Computed values

Calculations on LiNaTe in P4/nmm with sX-LDA yield a calculated lowest direct bandgap of 2.594 eV and a harmonic average of the effective mass of holes over crystal directions of 0.493 m₀.